{"formula": "BaGa2O4 (barium gallate)", "sg": "P63, No. 173", "case": "absolute temperature 300 K", "xc": "r²SCAN", "lattice thermal conductivity [W/(m K)]": 1.2, "isotopically pure lattice thermal conductivity [W/(m K)]": 1.2, "lattice thermal conductivity in 100 nm grains [W/(m K)]": 1.1, "lattice thermal diffusivity [mm²/s]": 0.57, "isochoric heat capacity [MJ/(m³ K)]": 2.07, "heat capacity weighted anharmonic linewidth percent of frequency": 4.3}
{"formula": "Sr2GeO4", "sg": "Fddd", "case": "at 600 K", "xc": "r²SCAN", "lattice thermal conductivity (a) [W/(m K)]": 2.4, "lattice thermal conductivity (b) [W/(m K)]": 2.9, "lattice thermal conductivity (c) [W/(m K)]": 2.5}
{"formula": "Nb2RuPtSn2", "sg": "I-42d", "case": "at 300 K", "xc": "r²SCAN", "lattice thermal conductivity [W/(m K)]": 12, "isotopically pure lattice thermal conductivity [W/(m K)]": 12, "lattice thermal conductivity in 100 nm grains [W/(m K)]": 5.9, "lattice thermal diffusivity [mm²/s]": 5.9, "isochoric heat capacity [MJ/(m³ K)]": 1.96, "heat capacity weighted anharmonic linewidth percent of frequency": 0.46}
{"formula": "LaHfTaO6", "sg": "P-31c, No. 163", "case": "absolute temperature 300 K", "xc": "r²SCAN", "lattice thermal conductivity [W/(m K)]": 4.7, "isotopically pure lattice thermal conductivity [W/(m K)]": 4.7, "lattice thermal conductivity in 100 nm grains [W/(m K)]": 3.5, "lattice thermal diffusivity [mm²/s]": 2.1, "isochoric heat capacity [MJ/(m³ K)]": 2.25, "heat capacity weighted anharmonic linewidth percent of frequency": 2.3}
{"formula": "BaMg5Sb4", "sg": "P-3m1", "case": "at 300 K", "xc": "r²SCAN+rVV10", "lattice thermal conductivity [W/(m K)]": 1.3, "isotopically pure lattice thermal conductivity [W/(m K)]": 1.3, "lattice thermal conductivity in 100 nm grains [W/(m K)]": 1.0, "lattice thermal diffusivity [mm²/s]": 0.93, "isochoric heat capacity [MJ/(m³ K)]": 1.36, "heat capacity weighted anharmonic linewidth percent of frequency": 4.7}
{"formula": "SrCa3Te4", "sg": "Cmmm", "case": "at 600 K", "xc": "r²SCAN+rVV10", "lattice thermal conductivity [W/(m K)]": 3.5, "isotopically pure lattice thermal conductivity [W/(m K)]": 3.5, "lattice thermal conductivity in 100 nm grains [W/(m K)]": 2.3, "lattice thermal diffusivity [mm²/s]": 2.8, "isochoric heat capacity [MJ/(m³ K)]": 1.24, "heat capacity weighted anharmonic linewidth percent of frequency": 3.6}
{"formula": "Sr2ZnAs2", "sg": "Ibam, No. 72", "case": "absolute temperature 600 K", "xc": "r²SCAN+rVV10", "lattice thermal conductivity [W/(m K)]": 1.2, "isotopically pure lattice thermal conductivity [W/(m K)]": 1.2, "lattice thermal conductivity in 100 nm grains [W/(m K)]": 0.98, "lattice thermal diffusivity [mm²/s]": 0.75, "isochoric heat capacity [MJ/(m³ K)]": 1.55, "heat capacity weighted anharmonic linewidth percent of frequency": 4.3}
{"formula": "alpha-Ga4GeO8", "case": "absolute temperature 600 K", "xc": "r²SCAN", "lattice thermal conductivity [W/(m K)]": 7.0, "isotopically pure lattice thermal conductivity [W/(m K)]": 7.0, "lattice thermal conductivity in 100 nm grains [W/(m K)]": 5.2, "lattice thermal diffusivity [mm²/s]": 2.0, "isochoric heat capacity [MJ/(m³ K)]": 3.47, "heat capacity weighted anharmonic linewidth percent of frequency": 3.2}
{"formula": "TlBS2", "sg": "R-3m, No. 166", "case": "absolute temperature 600 K", "xc": "r²SCAN", "lattice thermal conductivity [W/(m K)]": 0.59, "isotopically pure lattice thermal conductivity [W/(m K)]": 0.60, "lattice thermal conductivity in 100 nm grains [W/(m K)]": 0.58, "lattice thermal diffusivity [mm²/s]": 0.33, "isochoric heat capacity [MJ/(m³ K)]": 1.82, "heat capacity weighted anharmonic linewidth percent of frequency": 7.7}
{"formula": "Ni2Ge3O8", "sg": "C2/m, No. 12", "case": "absolute temperature 600 K", "xc": "r²SCAN+U", "lattice thermal conductivity (a) [W/(m K)]": 6.2, "lattice thermal conductivity (b) [W/(m K)]": 8.8, "lattice thermal conductivity (c) [W/(m K)]": 10}
{"formula": "Gd3FeO6", "sg": "Cmc21, No. 36", "case": "absolute temperature 600 K", "xc": "r²SCAN+U", "lattice thermal conductivity (a) [W/(m K)]": 2.4, "lattice thermal conductivity (b) [W/(m K)]": 2.1, "lattice thermal conductivity (c) [W/(m K)]": 3.1}
{"formula": "Rh2Al9", "sg": "P21/c, No. 14", "case": "absolute temperature 300 K", "xc": "r²SCAN", "remark": "metallic, and in good metals electrons carry most of the heat; the lattice part leaves out scattering by electrons, so may be too high", "lattice thermal conductivity [W/(m K)]": 2.4, "isotopically pure lattice thermal conductivity [W/(m K)]": 2.4, "lattice thermal conductivity in 100 nm grains [W/(m K)]": 1.9, "lattice thermal diffusivity [mm²/s]": 1.1, "isochoric heat capacity [MJ/(m³ K)]": 2.32, "heat capacity weighted anharmonic linewidth percent of frequency": 3.3}
{"formula": "In2S3 (indium sulfide)", "sg": "Cmc21, No. 36", "case": "absolute temperature 300 K", "xc": "r²SCAN+rVV10", "lattice thermal conductivity [W/(m K)]": 3.2, "isotopically pure lattice thermal conductivity [W/(m K)]": 3.2, "lattice thermal conductivity in 100 nm grains [W/(m K)]": 2.0, "lattice thermal diffusivity [mm²/s]": 2.0, "isochoric heat capacity [MJ/(m³ K)]": 1.59, "heat capacity weighted anharmonic linewidth percent of frequency": 2.5}
{"formula": "Na2ZnSi2O6", "sg": "Fdd2", "case": "at 600 K", "xc": "r²SCAN", "lattice thermal conductivity [W/(m K)]": 1.7, "isotopically pure lattice thermal conductivity [W/(m K)]": 1.7, "lattice thermal conductivity in 100 nm grains [W/(m K)]": 1.5, "lattice thermal diffusivity [mm²/s]": 0.59, "isochoric heat capacity [MJ/(m³ K)]": 2.88, "heat capacity weighted anharmonic linewidth percent of frequency": 7.3}
{"formula": "BiAuO3", "sg": "Pnma, No. 62", "case": "absolute temperature 300 K", "xc": "r²SCAN+rVV10", "lattice thermal conductivity (a) [W/(m K)]": 2.4, "lattice thermal conductivity (b) [W/(m K)]": 9.2, "lattice thermal conductivity (c) [W/(m K)]": 7.3}
{"formula": "double perovskite Ba2CaIrO6", "case": "absolute temperature 300 K", "xc": "r²SCAN", "lattice thermal conductivity [W/(m K)]": 3.0, "isotopically pure lattice thermal conductivity [W/(m K)]": 3.0, "lattice thermal conductivity in 100 nm grains [W/(m K)]": 2.6, "lattice thermal diffusivity [mm²/s]": 1.3, "isochoric heat capacity [MJ/(m³ K)]": 2.31, "heat capacity weighted anharmonic linewidth percent of frequency": 2.7}